With PBE, we obtain for nitratine (NaNO3) (R-3c) (-3% biaxial strain in the (0001) plane) an energy relative to the unstrained cell of 5.398 meV/atom and a mean in-plane stress, positive in tension of -1.952 GPa.
Calculations on AgCuGa2Se4 (I-4) (+2% biaxial strain in the (001) plane, other dimensions held) with SevenNet-l3i5 (machine-learned potential) yield an energy relative to the unstrained cell of 6.682 meV/atom and a mean in-plane stress, positive in tension of 2.114 GPa.
With PBEsol, we obtain for Mg₃SeTe₂ (No. 44) (+2.25% biaxial strain parallel to (010)) an energy relative to the unstrained cell of 5.992 meV/atom and a mean in-plane stress, positive in tension of 1.411 GPa.
Calculations on ScInN2 (R-3m) (+3% biaxial strain in the (10-10) plane, other dimensions held) with PBE yield an energy relative to the unstrained cell of 27.62 meV/atom and a mean in-plane stress, positive in tension of 11.07 GPa.
With PBEsol, we obtain for Li2TaNbO6 (R-3) (+1.2% biaxial strain in the (0001) plane) an energy relative to the unstrained cell of 1.947 meV/atom and a mean in-plane stress, positive in tension of 2.857 GPa.
With PET-OMat-S (machine-learned potential), we obtain for cubic perovskite KNiF₃ (No. 221) ([110] axis strained uniaxially by -2.4%) an energy relative to the unstrained cell of 2.449 meV/atom and a uniaxial stress, positive in tension of -2.462 GPa.
Calculations on Cs₂Pb₂Br₃I₃ (No. 65) (+0.75% biaxial strain parallel to (010)) with SevenNet-0 (machine-learned potential) yield an energy relative to the unstrained cell of 0.707 meV/atom and a mean in-plane stress, positive in tension of 0.313 GPa.
Calculations on PbSnSe₂ (No. 166) ([112̄0] axis strained uniaxially by +1.2%) with PET-OMat-S (machine-learned potential) yield an energy relative to the unstrained cell of 0.504 meV/atom and a uniaxial stress, positive in tension of 0.486 GPa.
With LDA, we obtain for an ultrathin sheet of Sb₂S₃ (εyy = +2%, other strain components zero, y in-plane and ⊥ shortest lattice vector) an energy relative to the unstrained cell of 0.633 meV/atom and a uniaxial stress, positive in tension of 0.258 N/m.
With rigid-ion Morse (force field), we obtain for cubic BaTiO3 (Pm-3m) (+0.75% shear strain between [001] and [110]) an energy relative to the unstrained cell of 0.294 meV/atom and a shear stress of 0.979 GPa.
Calculations on NbTi₃O₈ (No. 21) (under biaxial strain of +1% in the (001) plane, other dimensions fixed) with MACE-MPA-0 (machine-learned potential) yield an energy relative to the unstrained cell of 2.267 meV/atom and a mean in-plane stress, positive in tension of 2.907 GPa.
Calculations on PdNi₃Si₄ (No. 6) ([001] axis strained uniaxially by +2.4%) with SevenNet-l3i5 (machine-learned potential) yield an energy relative to the unstrained cell of 1.935 meV/atom and a uniaxial stress, positive in tension of 2.050 GPa.